crystal; system; functional; remark; minimum bond distance r_min(W–C) [Å]; largest bond length d(W–C) [Å]; shortest W–Mo_surf bond distance [Å]; longest W–Mo bond length to the surface [Å]; height above the topmost non-hydrogen atom of the adsorbate-free surface [Å]
clean Mo(110); "W atom (in C5O5W; bonded to 5 C, and to 2 Mo of the surface) of the adsorbed product of the step W(CO)6 → W(CO)5* + CO*, at a coverage of 0.89/nm²"; r2SCAN+rVV10; the product may have lower forms; 2.03; 2.20; 2.63; 2.74; 2.1